Calculated properties

## a-InGaZnO4 at a low density of 5.53 g/cm³, O atom (bonded to 1 In, 1 Ga and 1 Zn; 2.93 Å from the defect) at an O vacancy holding one H (charge -1; as H on metal; the missing O was bonded to 3 In and 1 Ga; nearest metals Zn at 1.4 Å, In at 1.8 Å, In at 2.3 Å, Ga at 3.0 Å and Ga at 3.5 Å)
LAK on r2SCAN geometries results
remark: such values missed their lab check; a learned potential made the glass; metals trap two of the electrons, and in HSE06 such forms are almost never as stable as charge +1; includes a lasting rearrangement of the glass
¹⁷O quadrupole coupling C_Q (eQV_zz/h): 4.11 MHz